First-principles data

We ran r2SCAN+rVV10 on D019 WIr$_{3}$ (remark: doubtful) and found that its density of states within about 0.2 eV of the Fermi level is 0.489 states/eV per atom.
We ran WC+SOC on ZrGa2 in P6/mmm and found that its density of states within about 0.2 eV of the Fermi level is 0.184 states/eV per atom.
We ran DFT-LDA on AgCu$_{5}$ intermetallic in No. 123 (at 5 GPa) and found that its density of states within about 0.2 eV of the Fermi level is 0.295 states/eV per atom.
When VCrPt$_{4}$ intermetallic in No. 47 is calculated with GGA-PBEsol, the density of states within about 0.2 eV of the Fermi level is 0.766 states/eV per atom, the spin polarisation near the Fermi level is 10.38 %, the shear modulus (Hill average) is 136.6 GPa, the Young's modulus (Hill average) is 349.8 GPa, the largest spin moment on one atom is 0.927 μB and the Poisson's ratio (Hill average) is 0.281.